DFT results

Fe5Sb4 in Imm2, orthorhombic by r2SCAN -> total ms (with SOC) 11.84 μB per formula unit
Au4Ni3 in I4/mmm, tetragonal by r2SCAN -> total ms (with SOC) 1.33 μB per formula unit